First-principles data

[RPBE//rev-vdW-DF2] the reaction SiF3I* → SiF3* + I* on Si-terminated NiSi2(111) (remark: the reactant is unbound in this method, so this means little): activation barrier from the adsorbed reactant = 0.61 eV
[r²SCAN on HSE06 geometries] diamond (carbon), divacancy (V2) (v_C–v_C), charge +1, spin 1/2, about Cs symmetry, nucleus: C with 4 C at 1.54 to 1.56 Å, 2.43 Å from the atom with the most spin, mean of 2 alike, the lower in isotropic coupling's size of 2 such (remark: may be spin-contaminated; in a test radical the isotropic part was over 25% off the all-electron value): isotropic ¹³C hyperfine coupling a = 22.9 MHz, axial ¹³C hyperfine coupling b (A∥ = a + 2b) = 2.92 MHz
[ωB97X-D3(BJ)] gaseous IrHF3⁻, triplet, anion of: trifluorohydridoiridium: zero-point energy = 0.370 eV, lowest harmonic wavenumber = 178 cm-1, highest harmonic wavenumber = 2183 cm-1
[RPBE//r²SCAN+rVV10] otherwise clean Si(001)-2×1, strained by −3.0% in its plane, reaction SiH2* → SiH* + H* (decomposition of an adsorbed fragment; the group's H moves to a surface Si atom that is bonded to its site) bridging neighbouring atoms of two dimers in one row (Si and Si), 2.22 nm² cell (remark: r2SCAN+rVV10 missed its lab check on barriers; a spin crossing wasn't calculated; a state with two lone dangling bonds may have a lower, spin-polarized form; its electronic state is in doubt): reverse barrier = 0.69 eV
[GGA-PBEsol] a single Ru adatom on one layer of pseudomorphic Au on Ru(0001) (remark: the same calculation in r2SCAN+rVV10 missed its lab check on metal adatoms; the added element's arrangement is assumed): adsorption energy from the free atom (negative if bound) = -3.161 eV
[HISS] GaP (gallium monophosphide), Au-for-Ga substitution (Au_Ga), total magnetic moment 2 μB for q = 0 and 1 μB for q = -1 (remark: the spin is unsure; this method missed its lab check): transition level above valence band (0/-1) = 0.69 eV, transition level below conduction band (0/-1) = 1.85 eV
[CCSD(T)//ωB97X-D3(BJ)] the gas-phase dissociative ionization e⁻ + BF(OH) → BF⁺ + OH + 2 e⁻ (remark: not checked against measurements): thermochemical threshold energy at 0 K = 15.02 eV
[GGA-PBEsol] hydroxylated α-cristobalite SiO2(101) (single silanols, 4.9 OH/nm²), band of the twist of SiH2 bonded to I and O (mixed with the rock of SiH2 bonded to I and O; one mode per cell) at the reacting site before the step O-SiH2I* + H2O → O-SiH2(OH)* + HI (earlier: SiH2I2 binds at O-H and loses I as HI), supercell cross-section 1.6 nm² (remark: such values missed their lab check in r2SCAN+rVV10): harmonic wavenumber = 690 cm-1